LaPd2GeP [I4mm, tetragonal] was studied in r2SCAN meta-GGA, where its R(450 nm) equals 43 %, its R(550 nm) equals 47 %, its R(633 nm) equals 45 % and its R(650 nm) equals 44 %. YScV2O8 [I-4m2] was studied in r2SCAN shifted to the HSE06 gap, where its index of refraction at 589 nm for light polarized perpendicular to the c-axis equals 2.08 and its n (E ∥ c, λ = 589 nm) equals 2.28. LaMg7Cu5 [Imm2, orthorhombic] was studied in r2SCAN meta-GGA, where its electron occupation of the 5d subshell per lanthanum atom equals 3.2, its centre of gravity of the occupied La 5d states with respect to the Fermi energy equals -1.57 eV, its electron occupation of the 4f subshell per lanthanum atom equals 0.1, its centre of gravity of the occupied La 4f states with respect to the Fermi energy equals -1.51 eV, its electron occupation of the 3d subshell per copper atom equals 9.8 and its centre of gravity of the occupied Cu 3d states with respect to the Fermi energy equals -2.99 eV. Within r2SCAN meta-GGA, SrSi6 [Cmcm, orthorhombic] is found to have a mean atomic volume of 19.3 A^3/atom. Within r2SCAN+rVV10, C13H9CoN5O5 [C2/c, monoclinic] is found to have a m(Co) of 2.55 μB. BaPt2P2 [I4/mmm] was studied in r2SCAN meta-GGA, where its computed SOC-corrected band gap equals 0.00 eV. CsK2Mn3(P2O7)2Cl [P2/c, monoclinic] was studied in r2SCAN+U shifted to the HSE06 gap, where its static refractive index n(0) equals 1.62, its high-frequency relative permittivity equals 2.62, its n at 589 nm equals 1.63, its double refraction at long wavelengths equals 0.027, its birefringence at 589 nm equals 0.030 and its Abbe number equals 63. NaLuCr2O8 [I-4m2] was studied in r2SCAN+SOC, where its electronic band gap at the r2SCAN+SOC level equals 2.39 eV. Within r2SCAN+U, Ca2Mn2O5 [Pbam, orthorhombic] is found to have an average volume of calcium atoms by Bader partitioning of 11.4 Å³, an average volume of manganese atoms by Bader partitioning of 8.7 Å³ and an average volume of oxygen atoms by Bader partitioning of 12.6 Å³. Sr2NiPdAs4 [Amm2, orthorhombic] was studied in r2SCAN meta-GGA, where its elastic constant C44 equals 42.3 GPa, its elastic constant C55 equals 26.5 GPa and its elastic constant C66 equals 23.1 GPa. TaNb6Ge [R-3m, rhombohedral] was studied in r2SCAN meta-GGA, where its ω_p equals 3.95 eV, its RMS Fermi velocity equals 3.78 ×10⁵ m/s, its resistivity–mean free path product (ρλ) equals 12.5 ×10⁻¹⁶ Ω m², its smallest principal plasma frequency equals 3.83 eV, its highest plasma frequency ω_p in any direction equals 4.20 eV and its ρλ product along the best axis equals 12.2 ×10⁻¹⁶ Ω m². Mg3Pt5 [Cmmm, orthorhombic] was studied in r2SCAN meta-GGA, where its mean Bader effective charge Q_B of Mg equals 1.63 e and its mean Bader effective charge Q_B of Pt equals -0.98 e. quadruple perovskite LuCu3Fe4O12 was studied in r2SCAN+U, where its computed bandgap equals 0.95 eV. YbCo2 [Fd-3m, cubic] was studied in r2SCAN meta-GGA, where its absolute local spin moment on Co including SOC equals 1.70 μB and its net spin magnetisation including spin-orbit coupling equals 2.89 μB per formula unit. Within r2SCAN meta-GGA, La4Cu2N [C2/m] is found to have an EFG tensor eigenvalue V_zz for Cu of -4.64 ×10²¹ V/m², an asymmetry parameter of the electric field gradient at Cu of 0.37, a magnitude of the Cu quadrupole coupling constant of 24.7 MHz, a highest NQR transition frequency for Cu of 12.6 MHz, an EFG tensor eigenvalue V_zz for N of -0.36 ×10²¹ V/m² and an asymmetry parameter of the electric field gradient at N of 0.29. Within r2SCAN meta-GGA, BaPt3Ga2 [P6/mmm, hexagonal] is found to have a product of resistivity and electron mean free path along the least favourable axis of 35.7 ×10⁻¹⁶ Ω m².